Computed values

r²SCAN with spin–orbit coupling gives SrBiBS4 (C2/m) a valence spin splitting of 0.00 meV, a valence spin splitting coefficient α of 0.00 eV Å, a conduction spin splitting of 0.00 meV and a conduction spin splitting coefficient α of 0.00 eV Å. r²SCAN+rVV10 predicts that CsAgPuBr5 (C2/c) has an electron mass (at 5° from c) of 18 m_e and an electron mass (along b) of 27 m_e. r2SCAN meta-GGA predicts that Mo4MnSiB2 (I4/mcm) has a net magnetic moment of 0.00 μB/atom. r2SCAN meta-GGA gives TlLaCr2O8 (P4/nnc) a field gradient Vzz (Tl) of 6.55 ×10²¹ V/m², a field gradient's asymmetry (Tl) of 0.00, a field gradient Vzz (La) of 7.79 ×10²¹ V/m², a field gradient's asymmetry (La) of 0.00, a quadrupole coupling size (La) of 38.8 MHz and a highest NQR line (La) of 8.32 MHz. r2SCAN meta-GGA predicts that BaHfZn4 (P6/mmm) has a formation energy of -0.26 eV/atom. r2SCAN meta-GGA gives Ti3TaZn2 (Pmmm) (remark: metallic, and in good metals electrons carry most of the heat) a bulk over shear modulus of 2.35, a longitudinal sound speed of 5.00 km/s, a transverse sound speed of 2.60 km/s, a mean sound speed of 2.91 km/s, a Debye temperature of 343 K and a minimum lattice thermal conductivity of 0.89 W/(m K). r²SCAN+rVV10 gives SrCaZnSbP (Cmc2_1) a volume of 27.1 Å³/atom. r2SCAN meta-GGA gives Ba2VSe3F2 (Pnma) a mean Bader basin volume (Ba) of 25.0 Å³, a mean Bader basin volume (V) of 11.8 Å³, a mean Bader basin volume (Se) of 35.7 Å³ and a mean Bader basin volume (F) of 14.9 Å³.